DFT results

## TiWHf2O8 in Cmm2, orthorhombic, -1.2% uniaxial strain parallel to [001]
DFT-PBEsol results
total magnetic moment per atom: 0.16 μ_B/atom

## Fe2BiTiO6 in R3, rhombohedral, +4.5% biaxial strain in (0001), no Poisson relaxation
SevenNet-l3i5 (machine-learned potential) results
total energy per atom referenced to zero strain: 51.51 meV atom⁻¹
mean biaxial stress (tension positive): 13.92 GPa

## InAg3O2 in R-3m
DFT-PBE results
DOS(EF): 0.081 states/eV per atom
arithmetic mean of the Voigt and Reuss shear moduli: 4.85 GPa
isotropic Young's modulus in the Voigt–Reuss–Hill (VRH) scheme: 14.02 GPa
elastic constant C11: 45.59 GPa
elastic constant C12: 34.36 GPa
elastic constant C13: 45.41 GPa

## NbFePb2O6 in Fm-3m, cubic, spin-restricted
PBEsol+U results
remark: doubtful: it includes the strain energy of another functional's geometry
relative energy vs. the run started from ferromagnetic order: 2098 meV per Fe atom

## ZrSiC2 in R3m, rhombohedral
DFT-r2SCAN results
CBM effective mass: 0.52 m_0

## GaAlNAs in Cm, Cm order with 58% unlike pairs
TPSS results
average DOS within approximately ±0.4 eV of the Fermi level: 0.048 states/eV per atom

## 4H-silicon
DFT-r2SCAN results
elastic constant C33: 218.2 GPa
elastic constant C44: 57.89 GPa
Poisson's ratio from the Hill-averaged bulk and shear moduli: 0.214
theoretical Vickers hardness (Hv, empirical model): 10.39 GPa
polycrystalline longitudinal sound velocity: 9.033 km s⁻¹
polycrystalline transverse sound velocity: 5.446 km s⁻¹
expt.: Si (Fd-3m): microindentation hardness = 1150 kgf/mm², longitudinal speed of sound = 9.2 km/s, transverse speed of sound = 5.32 km/s (298 K, quasi-isotropic); Si (diamond cubic, Fd-3m): Poisson's ratio = 0.28 (300 K, (100) orientation)

## InNaBr4 in P3m1, trigonal, uniaxial strain ∥ [11-20]: -1.5%, transverse dimensions constant
HSE06@PBE results
calculated Eg^dir: 0.889 eV

## Sn2Rb2H5Br in P4/mmm, tetragonal, at 1 GPa
optB86b-vdW results
remark: doubtful
average DOS within approximately ±0.2 eV of the Fermi level: 0.056 states/eV per atom

## HfMn3Cs2F12 in R-3m, rhombohedral
PBE+U results
largest single-site spin moment (m_max): 4.670 μB

## YSc2InN4 in I-4m2, -1.6% uniaxial strain along [110]
PET-OMat-S (machine-learned potential) results
total energy per atom referenced to zero strain: 2.918 meV atom⁻¹
uniaxial stress (tension positive): -4.661 GPa

## ordered Ba0.5Sr0.5HfO3 in P4/mmm, tetragonal
PET-OMAD-S (machine-learned potential) results
elastic constant C44: 81.33 GPa
Poisson's ratio from the Hill-averaged bulk and shear moduli: 0.249
polycrystalline longitudinal sound velocity: 6.079 km s⁻¹
polycrystalline transverse sound velocity: 3.516 km s⁻¹
elastic Debye temperature θD: 481.8 K